Computed values

r2SCAN predicts that Ga1 Pd2 Ta1 [#123] has a principal EFG component V_zz at the Pd site of 1.71 ×10²¹ V/m², an asymmetry parameter of the electric field gradient at Pd of 0.00, a Pd NQCC (absolute value) of 27.3 MHz, a highest NQR transition frequency for Pd of 8.20 MHz, a principal EFG component V_zz at the Ga site of -1.50 ×10²¹ V/m² and an asymmetry parameter of the electric field gradient at Ga of 0.00.
r2SCAN predicts that Ag1 Pd5 Sb1 [#123] has a principal EFG component V_zz at the Sb site of -5.08 ×10²¹ V/m², an asymmetry parameter of the electric field gradient at Sb of 0.00, a Sb NQCC (absolute value) of 66.7 MHz and a highest NQR transition frequency for Sb of 20.0 MHz.
r2SCAN gives FeTi6S12 [C2/m] a principal EFG component V_zz at the Fe site of -5.08 ×10²¹ V/m² and an asymmetry parameter of the electric field gradient at Fe of 0.44.
r2SCAN gives WCr4Pt [F-43m] a principal EFG component V_zz at the W site of -1.01 ×10²¹ V/m², an asymmetry parameter of the electric field gradient at W of 0.00, a principal EFG component V_zz at the Cr site of -3.02 ×10²¹ V/m², an asymmetry parameter of the electric field gradient at Cr of 0.12, a Cr NQCC (absolute value) of 11.0 MHz and a highest NQR transition frequency for Cr of 5.50 MHz.
r²SCAN+rVV10 gives C2H5K2NO5S2 [#14] a principal EFG component V_zz at the N site of 2.23 ×10²¹ V/m², an asymmetry parameter of the electric field gradient at N of 0.37, a N NQCC (absolute value) of 1.10 MHz and a highest NQR transition frequency for N of 0.930 MHz.
r²SCAN+rVV10 predicts that I4 In1 Li1 Na2 [#63] has a principal EFG component V_zz at the Na site of 0.21 ×10²¹ V/m², an asymmetry parameter of the electric field gradient at Na of 0.39, a Na NQCC (absolute value) of 0.521 MHz, a highest NQR transition frequency for Na of 0.267 MHz, a principal EFG component V_zz at the Li site of 0.00 ×10²¹ V/m² and a principal EFG component V_zz at the In site of -1.85 ×10²¹ V/m².
r2SCAN predicts that MgRh3Ga2 [P-3m1] has a principal EFG component V_zz at the Mg site of -0.12 ×10²¹ V/m², an asymmetry parameter of the electric field gradient at Mg of 0.00, a Mg NQCC (absolute value) of 0.580 MHz, a highest NQR transition frequency for Mg of 0.174 MHz, a principal EFG component V_zz at the Ga site of 0.40 ×10²¹ V/m² and an asymmetry parameter of the electric field gradient at Ga of 0.00.
r2SCAN predicts that Ag1 S4 Sr1 Te2 [#121] has a principal EFG component V_zz at the Ag site of 1.00 ×10²¹ V/m², an asymmetry parameter of the electric field gradient at Ag of 0.00, a principal EFG component V_zz at the Sr site of -2.43 ×10²¹ V/m², an asymmetry parameter of the electric field gradient at Sr of 0.00, a Sr NQCC (absolute value) of 17.9 MHz and a highest NQR transition frequency for Sr of 2.99 MHz.
r2SCAN predicts that Cs2NaRh3F12 [R-3m] has a principal EFG component V_zz at the Cs site of -0.81 ×10²¹ V/m², an asymmetry parameter of the electric field gradient at Cs of 0.00, a Cs NQCC (absolute value) of 0.067 MHz, a highest NQR transition frequency for Cs of 0.014 MHz, a principal EFG component V_zz at the Na site of 0.21 ×10²¹ V/m² and an asymmetry parameter of the electric field gradient at Na of 0.00.
r2SCAN predicts that Nb2 Ta5 W1 [#55] has a principal EFG component V_zz at the Nb site of -4.79 ×10²¹ V/m², an asymmetry parameter of the electric field gradient at Nb of 0.58, a Nb NQCC (absolute value) of 37.1 MHz, a highest NQR transition frequency for Nb of 6.01 MHz, a principal EFG component V_zz at the W site of 4.13 ×10²¹ V/m² and an asymmetry parameter of the electric field gradient at W of 0.34.
r²SCAN+rVV10 predicts that Cd1 Cs1 Te3 Y1 [#63] has a principal EFG component V_zz at the Cs site of 3.10 ×10²¹ V/m², an asymmetry parameter of the electric field gradient at Cs of 0.23, a Cs NQCC (absolute value) of 0.257 MHz, a highest NQR transition frequency for Cs of 0.055 MHz, a principal EFG component V_zz at the Y site of 3.69 ×10²¹ V/m² and an asymmetry parameter of the electric field gradient at Y of 0.08.
r2SCAN gives Ag1 Rh5 S8 [#216] a principal EFG component V_zz at the Ag site of 0.00 ×10²¹ V/m².
r²SCAN+rVV10 predicts that S2 Se2 Tl2 U1 [#71] has a principal EFG component V_zz at the Tl site of -8.17 ×10²¹ V/m², an asymmetry parameter of the electric field gradient at Tl of 0.28, a principal EFG component V_zz at the Se site of -3.23 ×10²¹ V/m², an asymmetry parameter of the electric field gradient at Se of 0.37, a principal EFG component V_zz at the S site of -1.38 ×10²¹ V/m² and an asymmetry parameter of the electric field gradient at S of 0.46.
r2SCAN gives Ba2ReO3N [Cmcm] a principal EFG component V_zz at the Ba site of -1.46 ×10²¹ V/m², an asymmetry parameter of the electric field gradient at Ba of 0.79, a Ba NQCC (absolute value) of 8.33 MHz, a highest NQR transition frequency for Ba of 4.58 MHz, a principal EFG component V_zz at the Re site of -9.16 ×10²¹ V/m² and an asymmetry parameter of the electric field gradient at Re of 0.95.
r2SCAN predicts that Ga5 Pd2 Y4 [#10] has a principal EFG component V_zz at the Pd site of 14.8 ×10²¹ V/m², an asymmetry parameter of the electric field gradient at Pd of 0.18, a Pd NQCC (absolute value) of 236 MHz and a highest NQR transition frequency for Pd of 70.3 MHz.
r2SCAN gives B2 Ca3 Rh7 [#166] a principal EFG component V_zz at the B site of -0.67 ×10²¹ V/m², an asymmetry parameter of the electric field gradient at B of 0.00, a B NQCC (absolute value) of 0.658 MHz and a highest NQR transition frequency for B of 0.329 MHz.